Computed values

ZrW2N3 in Immm was studied in GGA-PBE, where its DOS near EF (about ±0.4 eV) equals 0.521 states/eV per atom.
Within rVV10, Pb2SnI6 in P-3m1 (+3% biaxial strain in the (0001) plane, other dimensions held) is found to have a mean nearest-neighbour (NN) spacing of 3.297 Å, a minimum distance from Sn to its nearest neighbors of 3.275 Å and a longest center-to-vertex distance in the Sn coordination polyhedron of 3.275 Å.
AlScY2N4 in P2/m was studied in HSE03, where its calculated band gap equals 1.1 eV.
fluorite-type PtSn2 in Fm-3m was studied in r²SCAN, where its DOS near EF (about ±0.2 eV) equals 0.317 states/eV per atom and its average electron speed at the Fermi level equals 9.339 10⁵ m/s.